| crystal | space group | case | method | static refractive index in the independent-particle approximation | independent-particle birefringence Δn in the long-wavelength limit |
|---|---|---|---|---|---|
| AgAl₂₇Sn₁₄Te₁₄ | P1 | gap: own, wavelength: 1310, thickness: 500 | r2SCAN with independent particles and HSEsol's gap, at long wavelengths | 3.42 | 0.127 |